formula	symmetry	case	functional	remark	principal ¹⁷O hyperfine value (smallest in size) [MHz]	principal ¹⁷O hyperfine value (middle in size) [MHz]	principal ¹⁷O hyperfine value (largest in size) [MHz]	core-polarization part of the isotropic ¹⁷O hyperfine coupling [MHz]
alpha-alumina	R-3c	C–Ga complex (C_{O}–Ga_{Al}), charge +1, spin 1/2, about C1 symmetry, nucleus: O with 3 Al at 1.81 to 1.98 Å and 1 Ga at 2.08 Å, 2.56 Å from the atom with the most spin	HSE	this charge is never the stable one	-9.15	-9.19	-40.4	8.33
monoclinic hafnium oxide	P21/c	Ca–N complex (Ca_{Hf}–N_{O}), charge +2, spin 1/2, on the O site with 3 Hf at a mean 2.08 Å, about C1 symmetry, nucleus: O with 3 Hf at 2.13 to 2.20 Å and 1 Ca at 2.32 Å, 2.68 Å from the atom with the most spin	HSE	-	0.14	0.20	-9.45	2.40